crystal & system & functional & remark & initial-state O 1s binding-energy shift (relative to its element's mean in the defect-free film) [eV] & initial-state O 1s binding-energy shift (relative to the same atom without the defect) [eV] \\
\hline
amorphous oxide of Ga and Zn in the atomic ratio 2:1 & O atom (bonded to 2 Ga; 3.03 Å from the defect) at an O vacancy holding two H (charge 0; as two H on metals; the missing O was bonded to 2 Ga and 1 Zn; nearest metals Ga at 2.0 Å, Zn at 2.0 Å, Ga at 2.3 Å, Ga at 3.2 Å and Ga at 3.2 Å) & r2SCAN meta-GGA & not checked against measurements; a learned potential made the glass; with the core hole its sign may differ & -0.49 & -0.18 \\
amorphous In-Ga-Zn oxide (In:Ga:Zn = 1:4:1) & O atom (bonded to 3 Ga; 2.62 Å from the defect) at an O vacancy (charge +2; the missing O was bonded to 1 In and 2 Ga; nearest metals In at 1.8 Å, Ga at 2.2 Å, Ga at 2.5 Å, In at 3.2 Å and Ga at 3.5 Å) & r2SCAN meta-GGA & not checked against measurements; a learned potential made the glass; includes a lasting rearrangement of the glass; without the cell's charged background, about 0.2 eV higher per unit of positive charge; with the core hole its sign may differ & 0.02 & 0.34 \\
amorphous 1:2:1 indium-gallium-zinc oxide & O atom (bonded to 1 Ga and 2 Zn; 3.50 Å from the defect) at an O vacancy holding one H (charge -1; as H on metal; the missing O was bonded to 1 In, 1 Ga and 1 Zn; nearest metals Ga at 1.8 Å, Zn at 2.1 Å, In at 2.6 Å, Zn at 3.0 Å and Ga at 3.2 Å) & r2SCAN meta-GGA & not checked against measurements; a learned potential made the glass; it may ionize in a larger cell; metals trap two of the electrons, and in HSE06 such forms are almost never as stable as charge +1; without the cell's charged background, about 0.2 eV higher per unit of positive charge; with the core hole its sign may differ & -0.54 & -0.05 \\
amorphous oxide of Ga and Zn in the atomic ratio 1:5 & O atom (bonded to 4 Zn; 3.08 Å from the defect) at an O vacancy holding one H (charge +1; as H on metal; the missing O was bonded to 1 Ga and 2 Zn; nearest metals Zn at 1.7 Å, Zn at 1.9 Å, Ga at 2.4 Å, Zn at 2.8 Å and Zn at 2.8 Å) & r2SCAN meta-GGA & not checked against measurements; a learned potential made the glass; without the cell's charged background, about 0.2 eV higher per unit of positive charge; with the core hole its sign may differ & 0.22 & 0.24 \\
amorphous In-Ga oxide (In:Ga = 1:1) & O atom (bonded to 2 In and 1 Ga; 3.41 Å from the defect) at an O vacancy holding two H (charge 0; as two H on metals; the missing O was bonded to 3 In and 1 Ga; nearest metals In at 1.9 Å, In at 2.1 Å, Ga at 2.4 Å, In at 2.5 Å and In at 3.9 Å) & r2SCAN meta-GGA & not checked against measurements; a learned potential made the glass; with the core hole its sign may differ & -0.32 & -0.15 \\
amorphous oxide of In and Ga in the atomic ratio 1:2 & O atom (bonded to 2 In and 1 Ga; 3.75 Å from the defect) at interstitial H (charge -1; as H on metal; nearest metals In at 1.8 Å, In at 1.9 Å, Ga at 2.6 Å, Ga at 3.0 Å and Ga at 3.1 Å) & r2SCAN meta-GGA & not checked against measurements; a learned potential made the glass; usually not the lowest form at this charge; includes a lasting rearrangement of the glass; without the cell's charged background, about 0.2 eV higher per unit of positive charge; with the core hole its sign may differ & 0.00 & 0.10 \\
amorphous 2:1:3 indium-gallium-zinc oxide & O atom (bonded to 1 In and 3 Zn; 2.87 Å from the defect) at an O vacancy holding two H (charge 0; as two H on metals; the missing O was bonded to 4 In; nearest metals In at 2.2 Å, In at 2.3 Å, In at 2.4 Å, In at 2.8 Å and Zn at 3.0 Å) & r2SCAN meta-GGA & not checked against measurements; a learned potential made the glass; with the core hole its sign may differ & -0.74 & -0.21 \\
amorphous In-Ga oxide (In:Ga = 2:1) & O atom (bonded to 3 In and 1 Ga; to 2 In and 1 Ga without the defect; 3.01 Å from the defect) at an O vacancy holding two H (charge 0; as two H on metals; the missing O was bonded to 2 In and 2 Ga; nearest metals Ga at 2.0 Å, Ga at 2.0 Å, In at 2.6 Å, In at 2.6 Å and Ga at 3.5 Å) & r2SCAN meta-GGA & not checked against measurements; a learned potential made the glass; with the core hole its sign may differ & 0.45 & 0.07 \\